Calculated properties

interstitial H near the Al₂O₃/Ge(001) interface, 1.8 Å into the amorphous Al2O3 from interface 1, the upper (001) face of Ge against Al2O3, bonded to 1 O at charge +1, bonded to 1 O at charge -1; TASK (remark: one site in one model; shallow levels aren't counted; the H stays a proton, with its electrons on the stack's own atoms); energetically favored charge state with E_F at the VBM of germanium 1 e; thermodynamically stable charge state for E_F at the Ge CBM -1 e
normal Ge–Ge bond carrying an added N atom close to the Ge(001)/GeO₂ interface, 1.1 Å deep in Ge, measured from interface 1; TASK (remark: one site in one model; shallow levels aren't counted; the defect moves or rebonds away from this site; a nearby site is lower; a lower state of another sort isn't counted; includes a wider rearrangement of the stack); energetically favored charge state with E_F at the VBM of germanium 1 e; thermodynamically stable charge state for E_F at the Ge CBM -1 e